K2MgC2O6 (space group R-3m), V_Mg^×, 44-atom cell
functional: r2SCAN
average outward displacement of the defect's nearest neighbors: 0.303 Å
maximum change in position of a host atom: 0.344 Å